Simulation summary

When Nb replacing Ti in tetragonal TiWAl6 (#123) (1/4 substitution) is calculated with DFT (PBEsol), the density of states within about 0.4 eV of the Fermi level is 0.356 states/eV per atom.

We ran PBE+D3(BJ) on a neutral S vacancy (2-fold site) in P4S3Se3 (Cm) (30-atom cell, from the pure elements) and found that its formation energy is 1.8 eV.

We ran DFT (PBE) on the (100) surface of Hf4AuCu (C2/m) (11.4 Å film) and found that its density of states within about 0.2 eV of the Fermi level is 1.605 states/eV per atom.

When SnGeSe3S (P1) is calculated with PBE+D3(BJ), the volume is 27 Å³/atom.

When an atomically thin sheet of 3R-MoSSe (number of layers: 2) is calculated with DFT-LDA, the cleavage energy is 0.4 J/m2.

When a neutral vacant Ga site (site 2 of 5) in trigonal Ga5AlP4As2 (#156) (36 atoms per supercell) is calculated with DFT (PBEsol) (remark: doubtful), the net spin moment of the cell is 0.123 μB and the largest spin moment on one atom is 0.027 μB.

We ran HSE06@PBE on N substituting for O (site 2 of 3) in θ-Al2O3 (C2/m) (16.7% N) and found that its calculated gap between filled and empty levels is 2.356 eV, its net spin moment of the cell is 1 μB and its largest spin moment on one atom is 0.276 μB.

We ran DFT (PBE) on the (110) surface plane of orthorhombic NaSi2N3 (#36) (film 4.8 angstroms in thickness) (remark: doubtful: it includes the strain energy of another functional's geometry) and found that its surface energy is 1.3 J/m2.